Computed values

hexagonal Ni2PTe2 in P63/mmc, 2D form, 3-layer by rVV10 (remark: doubtful) → work function Φ 4.59 eV
tetragonal GeLaTi in P4/nmm, (100) surface, film thickness 8.2 Å by HSE12s (remark: doubtful) → work function Φ 2.82 eV
VPd2Au2 in I4/mmm, (110) surface, 3.9 Å film by DFT-HSE06 → work function Φ 4.86 eV
tetragonal Ag5InSr in I-4m2, (100) surface, film thickness 3.6 Å by r2SCAN+D4 → work function Φ 4.25 eV
SnTa, thin (001)-oriented layer, approximately 11 Å thick, with Pb on the outermost Sn sites by TM → work function Φ 3.96 eV
monoclinic Sn2SrZn2 in P21/m, (010) surface, film thickness 4.5 Å by r2SCAN+SOC → work function Φ 3.76 eV
orthorhombic IrV11 in Immm, (001) surface, film thickness 12.5 Å by DFT-PBEsol → work function Φ 4.83 eV
tetragonal N2ScZr in P4/mmm, (110) surface, film thickness 4.5 Å by DFT-HSE06 (remark: doubtful) → work function Φ 1.98 eV